DFT results

CdAl2O4 [P21/m], +1% biaxial strain in the (001) plane by HSE → calculated minimum vertical band gap 4.280 eV
dibarium trisilicate (Ba₂Si₃O₈) [P2₁, #4], biaxial ε∥ = -1.5%, (001) plane by HSEsol+SOC → calculated minimum vertical band gap 6.232 eV
C3BrN [P21/m] by DSH → calculated minimum vertical band gap 6.579 eV
Ga₂PAs [P4̄m2, #115] by PBEsol+D3(BJ) → calculated minimum vertical band gap 1.006 eV [measured: GaP0.5As0.5 (alloy, F-43m): smallest direct gap 2.04 eV (polycrystal, 1e+17 carriers per cm³, 300 K, electroreflectance)]
Al8P5Sb3 [Amm2] by mBJ → calculated minimum vertical band gap 1.364 eV
NaCaLaBr6 [P3], on the lattice of NaSrLaBr6 by evGW0@r²SCAN → calculated minimum vertical band gap 6.690 eV
Bi₃S₃O₂ [I4/mmm, #139] by evGW@r²SCAN → calculated minimum vertical band gap 0.872 eV
CuCa2GaTe4 [I-42m] by r²SCAN → calculated minimum vertical band gap 1.177 eV